Computed values

- amorphous multicomponent oxide with In, Ga and Zn cations in a mole ratio of 3:1:2, In atom (bonded to 6 O; to 5 O without the defect; 2.96 Å from the defect) at interstitial H (charge -1; as a hydroxyl; nearest metals In at 2.6 Å, In at 2.7 Å, In at 3.0 Å, In at 3.0 Å and In at 3.1 Å): LAK on r2SCAN geometries (remark: such values missed their lab check, which had only other elements; a learned potential made the glass; the structure isn't a minimum in HSE06; it may ionize in a larger cell; metals trap two of the electrons, and in HSE06 such forms are almost never as stable as charge +1; includes a lasting rearrangement of the glass) quadrupole coupling C_Q of ¹¹⁵In 116 MHz
- amorphous In-Ga-Zn oxide (In:Ga:Zn = 5:1:6), In atom (bonded to 6 O at 2.14 to 2.32 Å), defect-free, quenched sample 4: r2SCAN with semicore states (remark: such values missed their lab check, which had only other elements; a learned potential made the glass) quadrupole coupling C_Q of ¹¹⁵In -189 MHz
- amorphous InGaZnO₄ (a-InGaZnO₄), In atom (bonded to 6 O at 2.15 to 2.28 Å), no defects, quench #1: HSE06 on r2SCAN geometries (remark: such values missed their lab check, which had only other elements; a learned potential made the glass) quadrupole coupling C_Q of ¹¹⁵In -143 MHz
- amorphous In2O3, In atom (bonded to 5 O at 2.04 to 2.42 Å), defect-free, quenched sample 2: r2SCAN with semicore states (remark: such values missed their lab check, which had only other elements; a learned potential made the glass) quadrupole coupling C_Q of ¹¹⁵In 101 MHz